tetragonal Y2NiCu3Ga4 [P-4m2, #115] | r2SCAN | superconducting gap parameter Δ: 0.10 meV | London penetration depth λ_L: 46 nm | ξ: 840 nm | Sommerfeld constant γ including the electron-phonon factor (1 + λ): 17 mJ/(K² mol of formula units) | D(E_F) including both spins: 0.49 per eV per atom | ħω_p: 5.2 eV